DFT results

With r2SCAN-D4/SMD//B3LYP-D4 with no outer waters, we obtain for the aqueous conversion of [Ba(C2H3O2)(H2O)8]⁺ (tricapped trigonal prismatic, singlet, ligand bound by 1 carboxyl O) to [Ba(C2H3O2)(H2O)6]⁺ (dodecahedral, singlet, ligand bound by 2 carboxyl O) (balanced by liquid water; ligand, in any protonation state: acetate) (remark: not checked against measurements) a standard Gibbs energy change at 25 °C of -7.8 kJ mol⁻¹.

With LC-ωPBE-D3(BJ)/SMD//B3LYP-D4 with no outer waters, we obtain for the aqueous conversion of [Sn(HPO4)(OH)3(H2O)2]⁻ (octahedral, singlet, ligand bound by 1 phosphoryl O, protonated at phosphoryl O) to [Sn(H2PO4)(OH)4]⁻ (trigonal bipyramidal, singlet, ligand bound by 1 phosphoryl O, protonated at phosphoryl O ×2) (balanced by liquid water; ligand, in any protonation state: phosphate) (remark: not checked against measurements) a standard Gibbs energy change at 25 °C of 2.0 kJ mol⁻¹.

With r2SCAN-D4/SMD//B3LYP-D4 with no outer waters, we obtain for the aqueous conversion of [Ru(NO3)2(H2O)4] (octahedral, singlet, ligand bound by 2 O) to [Ru(NO3)2(H2O)3] (octahedral, singlet, ligand bound by 3 O) (balanced by liquid water; ligand, in any protonation state: nitrate) (remark: not checked against measurements) a standard Gibbs energy change at 25 °C of 12.3 kJ mol⁻¹.

Calculations on the aqueous conversion of [Pb(C3H2O4)(OH)(H2O)2]⁻ (distorted seesaw, singlet, ligand bound by 1 carboxyl O) to [Pb(C3H2O4)(OH)(H2O)]⁻ (trigonal pyramidal, singlet, ligand bound by 1 carboxyl O) (balanced by liquid water; ligand, in any protonation state: malonate) with PBE0-D3(BJ)/SMD//B3LYP-D4 with no outer waters (remark: not checked against measurements) yield a standard Gibbs energy change at 25 °C of -0.8 kJ mol⁻¹.

With ωB97M-V/SMD//B3LYP-D4 with no outer waters, we obtain for the aqueous conversion of [Ba(C3H3O4)(H2O)8]⁺ (capped square antiprismatic, singlet, ligand bound by 1 carboxyl O, protonated at carboxyl O) to [Ba(C3H3O4)(H2O)7]⁺ (dodecahedral, singlet, ligand bound by 1 carboxyl O, protonated at carboxyl O) (balanced by liquid water; ligand, in any protonation state: malonate) (remark: not checked against measurements) a standard Gibbs energy change at 25 °C of -7.5 kJ mol⁻¹.

Calculations on the aqueous conversion of [Mn(C2H7NO)2(H2O)2]²⁺ (distorted octahedral, sextet, ligand bound by 2 alcohol OH and 2 amine N, protonated at coordinated alcohol O ×2) to [Mn(C2H7NO)2(H2O)3]²⁺ (octahedral, sextet, ligand bound by 1 alcohol OH and 2 amine N, protonated at alcohol O and coordinated alcohol O) (balanced by liquid water; ligand, in any protonation state: ethanolamine) with r2SCAN-D4/SMD//B3LYP-D4 with no outer waters (remark: not checked against measurements) yield a standard Gibbs energy change at 25 °C of 12.9 kJ mol⁻¹.

Calculations on the aqueous conversion of [Mo(C6H4O2)(H2O)4]⁺ (octahedral, quartet, ligand bound by 2 phenolic O) to [Mo(C6H5O2)(OH)(H2O)4]⁺ (octahedral, quartet, ligand bound by 1 phenolic O, protonated at phenolic O) (balanced by liquid water; ligand, in any protonation state: catecholate) with LC-ωPBE-D3(BJ)/SMD//B3LYP-D4 with no outer waters (remark: not checked against measurements; a structure keeps a stray imaginary mode) yield a standard Gibbs energy change at 25 °C of 25.7 kJ mol⁻¹.

With LC-ωPBE-D3(BJ)/SMD//B3LYP-D4 with no outer waters, we obtain for the aqueous conversion of [ReO3(H2PO4)(H2O)2] (distorted octahedral, singlet, ligand bound by 1 phosphoryl O, protonated at phosphoryl O ×2) to [ReO3(H3PO4)(OH)] (trigonal bipyramidal, singlet, ligand bound by 1 phosphoryl O, protonated at phosphoryl O ×3) (balanced by liquid water; ligand, in any protonation state: phosphate) (remark: not checked against measurements) a standard Gibbs energy change at 25 °C of -5.3 kJ mol⁻¹.

Calculations on the aqueous conversion of [Hf(C2O4)2(OH)2(H2O)]²⁻ (pentagonal bipyramidal, singlet, ligand bound by 4 carboxyl O) to [Hf(C2O4)2(OH)2(H2O)2]²⁻ (dodecahedral, singlet, ligand bound by 4 carboxyl O) (balanced by liquid water; ligand, in any protonation state: oxalate) with ωB97M-V/SMD//B3LYP-D4 with no outer waters (remark: not checked against measurements) yield a standard Gibbs energy change at 25 °C of 24.8 kJ mol⁻¹.

Calculations on the aqueous conversion of [As(PO4)(OH)2]²⁻ (trigonal pyramidal, singlet, ligand bound by 1 phosphoryl O) to [AsO(HPO4)(OH)]²⁻ (trigonal pyramidal, singlet, ligand bound by 1 phosphoryl O, protonated at phosphoryl O) (balanced by liquid water; ligand, in any protonation state: phosphate) with LC-ωPBE-D3(BJ)/SMD//B3LYP-D4 with no outer waters (remark: not checked against measurements) yield a standard Gibbs energy change at 25 °C of 11.8 kJ mol⁻¹.

Calculations on the aqueous conversion of [Hg(C2H3O2)(OH)(H2O)2] (distorted seesaw, singlet, ligand bound by 1 carboxyl O) to [Hg(C2H3O2)(OH)(H2O)] (T-shaped, singlet, ligand bound by 1 carboxyl O) (balanced by liquid water; ligand, in any protonation state: acetate) with LC-ωPBE-D3(BJ)/SMD//B3LYP-D4 with no outer waters (remark: not checked against measurements) yield a standard Gibbs energy change at 25 °C of -11.1 kJ mol⁻¹.

With PBE0-D3(BJ)/SMD//B3LYP-D4 with no outer waters, we obtain for the aqueous conversion of [Ce(C3H2O4)2(OH)(H2O)2]²⁻ (distorted pentagonal bipyramidal, doublet, ligand bound by 4 carboxyl O) to [Ce(C3H2O4)2(OH)(H2O)3]²⁻ (dodecahedral, doublet, ligand bound by 4 carboxyl O) (balanced by liquid water; ligand, in any protonation state: malonate) (remark: not checked against measurements) a standard Gibbs energy change at 25 °C of 10.3 kJ mol⁻¹.

Calculations on the aqueous conversion of [VO(NH3)(OH)(H2O)3]⁺ (distorted octahedral, doublet) to [VO(NH3)(OH)(H2O)2]⁺ (trigonal bipyramidal, doublet) (equation balanced using liquid H2O) with LC-ωPBE-D3(BJ)/SMD//B3LYP-D4 with no outer waters (remark: not checked against measurements) yield a standard Gibbs energy change at 25 °C of -3.4 kJ mol⁻¹.